compound, space group, functional, result
V₂ThCdO₈, No. 119, r2SCAN meta-GGA, conduction-band effective mass 1.60 m₀
Sc2CoRh, P4/mmm, r2SCAN meta-GGA, elastic constant C11 229 GPa; elastic constant C12 71.2 GPa; elastic constant C13 74.6 GPa; elastic constant C33 210 GPa; elastic constant C44 61.3 GPa; elastic constant C66 62.1 GPa
IrCuTe₄, No. 12, r²SCAN+rVV10, Im ε_inter at ħω = 3 eV 12; Im ε_inter at ħω = 5 eV 7.6
FeNbSb half-Heusler, -, r²SCAN + SOC, valence-band spin splitting 0.00 meV; energy separation of the spin-split conduction bands 0.00 meV
TeSO₄, No. 15, r²SCAN+rVV10, average atomic basin volume of tellurium from Bader analysis 19.2 Å³; average atomic basin volume of sulfur from Bader analysis 13.5 Å³; average atomic basin volume of oxygen from Bader analysis 17.3 Å³
Pd₁₄ScY, No. 123, r2SCAN meta-GGA, spectral reflectance R(λ) at 450 nm 59 %; spectral reflectance R(λ) at 550 nm 52 %; spectral reflectance R(λ) at 633 nm 56 %; spectral reflectance R(λ) at 650 nm 56 %
Mg2SiS4, I-42m, r2SCAN meta-GGA, in-plane (ab) electron effective mass 1.1 m₀; electron effective mass m_e* along the c direction 0.60 m₀
RbNTeO3F4, P-1, r2SCAN meta-GGA, closest N–O contact distance 1.22 Å; closest Te–F contact distance 1.89 Å; closest Rb–F contact distance 2.83 Å
Zn₂AuHf₂, No. 127, r2SCAN meta-GGA, spectral reflectance R(λ) at 450 nm 47 %; spectral reflectance R(λ) at 550 nm 50 %; spectral reflectance R(λ) at 633 nm 48 %; spectral reflectance R(λ) at 650 nm 49 %
SnAl₂Ti₃, No. 65, r2SCAN meta-GGA, D(E_F) 0.54 per eV per atom
BaNi2Ir, R3m, r2SCAN meta-GGA, saturation magnetisation μ_0M_s 0.10 T; DOS spin polarization at E_F -59 %
Mn₄CeS₈, No. 166, r2SCAN meta-GGA, ⟨q_Bader⟩(Ce) 1.97 e; ⟨q_Bader⟩(Mn) 1.34 e; ⟨q_Bader⟩(S) -0.91 e
Ga₃RuLa, No. 221, r2SCAN meta-GGA, wavelength of the dip in reflectivity 540 nm; reflectance at the dip minimum 40 %
PtNb₂Zr₂, No. 139, r2SCAN meta-GGA, shear modulus 51.1 GPa; Young's modulus 138 GPa; Poisson's ratio σ 0.35; density 9.84 g/cm3; bulk modulus (K) 157 GPa; universal anisotropy 0.04
TaCoSr₃O₇, No. 42, HSE06 hybrid DFT, maximum absolute site-projected moment within Co spheres 3.02 μB; maximum absolute site-projected moment within O spheres 0.16 μB
Cs2UTeI5, I4mm, r²SCAN+U, Cs 5p electron count per atom (filled states) 6.0; barycentre of the filled part of the Cs 5p band referenced to the valence band edge E_v -8.18 eV; U 6d electron count per atom (filled states) 2.6; U 5f electron count per atom (filled states) 2.8; barycentre of the filled part of the U 5f band referenced to the valence band edge E_v -1.19 eV; Te 5s electron count per atom (filled states) 1.8